Computed values

* MgHgSe2 (Pmn21, No. 31): DD-r2SCANH with spin-orbit coupling theoretical band gap 1.6 eV
* Cd4Te3Se (I-42m): G0W0 from r2SCAN (with r2SCAN's spin-orbit coupling added) theoretical least direct gap by G0W0 with spin-orbit coupling 1.46 eV, theoretical excess of the least direct gap over the band gap by G0W0 with spin-orbit coupling 0.00 eV
* BaCu(CO3)F2 (Pbcm, No. 57): r2SCAN+U+rVV10 (remark: the magnetic order is undecided) largest atomic moment 0.75 μB, magnetisation 0.12 T, lead of parallel spins over the best other order 0.0 meV per magnetic atom
* LiMgIrSn (F-43m): r²SCAN energy of formation -0.5 eV per atom
* (110)-oriented half-Heusler MnPtSn surface (F-43m, No. 216): r²SCAN surface energy 1.2 J/m²
* CaPrSi3 (Cmcm, No. 63): r²SCAN highest vibration at Γ, without the longitudinal shift 432 cm⁻¹, lowest optical vibration 51 cm⁻¹, frequency of Ca in step with its own copies 180 cm⁻¹
* (010)-oriented Er2NiSn6 surface (Cmmm, No. 65), spin-unpolarized: r²SCAN surface energy 0.9 J/m²
* VOF2 (Cc, No. 9): HSE (remark: without scattering by spins) lattice thermal conductivity along a at 300 K by the Boltzmann equation in HSE06 7.36 W/(m K), lattice thermal conductivity along b at 300 K by the Boltzmann equation in HSE06 7.36 W/(m K), lattice thermal conductivity along c at 300 K by the Boltzmann equation in HSE06 6.44 W/(m K), mean lattice thermal conductivity with one isotope of each element at 300 K by the Boltzmann equation in HSE06 7.06 W/(m K), lattice thermal conductivity in its best direction at 300 K by the Boltzmann equation in HSE06 7.36 W/(m K)
* Li2ZnGeO4 (Pc): r2SCAN, of the electrons alone, at long wavelengths birefringence 0.031, refractive index 1.761
* Y4Ga4O11 (P1): HSE theoretical band gap 2.7 eV
* (001)-oriented Sc2TiN3 surface (I4/mmm, No. 139): r²SCAN work function 2.0 eV
* Cu2CdGeTe2S2 (C2, No. 5): Boltzmann equation in r2SCAN share of the lattice thermal conductivity that is tunnelling between modes at 300 K by the Boltzmann equation in r2SCAN 2.14 %, ratio of the best direction's lattice thermal conductivity to the worst's at 300 K by the Boltzmann equation in r2SCAN 1.14, lattice thermal conductivity in its worst direction at 300 K by the Boltzmann equation in r2SCAN 3.38 W/(m K), mean width of the phonons, as a share of their frequency, in r2SCAN at 300 K 2.4 %, mean lattice thermal conductivity at 300 K by the Boltzmann equation in r2SCAN 3.67 W/(m K)
* BaRh (Cmcm), (010) surface: r2SCAN+rVV10 surface energy 0.5 J/m²
* AgZn2BO4 (I-42m, No. 121): HSE06 with spin-orbit coupling where it matters, at 300 K density-of-states mass of the holes in HSE06 3.27 mₑ
* Cu2MgSnTe4 (I-42m, No. 121): r²SCAN shear modulus 20 GPa, Young's modulus 52 GPa
* Mg2HgCdS4 (I-42m, No. 121): AMSET without the carriers' screening of phonons (r2SCAN's bands fitted to HSE06's, with spin-orbit coupling) share of polar phonons in the pure crystal's scattering of holes at 600 K 95 %, ratio of the best axis's peak power factor with holes at 600 K by AMSET to the worst axis's at that doping 1.4, peak power factor with holes at 600 K by AMSET along the best axis 9.1 μW/(cm K²), conductivity with 10¹⁹ holes per cm³ at 600 K by AMSET 5 S/cm, mobility with 10¹⁹ holes per cm³ at 600 K by AMSET 3 cm²/(V s)